ordered GaP0.25As0.5Sb0.25 in Amm2 / DFT (LDA) (remark: doubtful: the k-points may have missed a band edge, or a crossing of bands) / calculated E_LUMO − E_HOMO: 0.162 eV